DFT results

We ran DFT (PBEsol) on FrKAgAuTe2 (P-3m1) (2 + 2 superlattice) and found that its B0 is 29 GPa.
We ran PET-OMat-S (machine-learned potential) on Hf6SnGeN2 (Amm2) (1 + 1 superlattice) and found that its B0 is 151 GPa.
We ran hybrid DFT (HSE06) on AgAl (P-6m2) (3/3 superlattice) and found that its B0 is 85 GPa.
We ran SevenNet-0 (machine-learned potential) on PtCuCr6 (Pm-3) (1/1 superlattice) and found that its B0 is 239 GPa.
When TaNi2Al (Fm-3m) is calculated with DFT (PBEsol), the B0 is 210 GPa.
We ran SevenNet-l3i5 (machine-learned potential) on NiCoVSi3 (R3m) and found that its B0 is 204 GPa.
We ran MACE-MPA-0 (machine-learned potential) on ordered TiTa0.5Nb0.5 (P2_1/m) (2/2 superlattice) (remark: doubtful: it relaxed to a cell whose proportions differ from the given one's by over 8%) and found that its B0 is 133 GPa.
We ran PET-OMat-S (machine-learned potential) on ordered TiCoSi0.5Ge0.5 (P2_1/m) (2/2 superlattice) and found that its B0 is 167 GPa.
We ran optB88-vdW on SrCaGe2N2 (P4mm) (1 + 1 superlattice) and found that its B0 is 68 GPa.
When In4SeS (R3m) (1 + 1 superlattice) is calculated with PET-MAD-S 1.6 (machine-learned potential), the B0 is 25 GPa.
We ran vdW-DF3-opt1 on Ca2ZrSiO6 (P4/mmm) (1 + 1 superlattice) and found that its B0 is 180 GPa.
When KAgBr2 (P4/mmm) (1 + 1 superlattice) is calculated with DFT (PBEsol), the B0 is 28 GPa.
When Ir2Rh4Al3Ga3 (Pmmm) (1 + 1 superlattice) is calculated with DFT (PBEsol), the B0 is 225 GPa.
When ordered ScCu2Al1.5Ga1.5 (P6/mmm) (1/1 superlattice) is calculated with PET-OMAD-S (machine-learned potential), the B0 is 100 GPa.
We ran MACE-MPA-0 (machine-learned potential) on Cu4AuAg (Amm2) (1/1 superlattice) and found that its B0 is 122 GPa.
When TiVB2 (P21/c) (2 + 2 superlattice) is calculated with MACE-MPA-0 (machine-learned potential), the B0 is 247 GPa.
We ran PET-OMat-S (machine-learned potential) on Ni3W (P4/mmm) and found that its B0 is 212 GPa.
We ran PET-OMat-S (machine-learned potential) on PdPtFe2SiGe (P4mm) (1/1 superlattice) and found that its B0 is 167 GPa.
We ran PET-OMAD-S (machine-learned potential) on AuAgV (C2/m) (2/2 superlattice) and found that its B0 is 131 GPa.
We ran SevenNet-0 (machine-learned potential) on Ti4Zn2ON (C2/m) (2 + 2 superlattice) and found that its B0 is 148 GPa.
When Co3Ni3Pt2 (Pmmm) (1 + 1 superlattice) is calculated with MACE-MPA-0 (machine-learned potential), the B0 is 221 GPa.
When Ir3Sn (Pm-3m) is calculated with PET-OMAD-S (machine-learned potential), the B0 is 285 GPa.
We ran DFT (PBEsol) on IrRuGaTi (P3m1) (3/3 superlattice) and found that its B0 is 242 GPa.
We ran SevenNet-l3i5 (machine-learned potential) on Ni3Nb (P6_3/mmc) and found that its B0 is 205 GPa.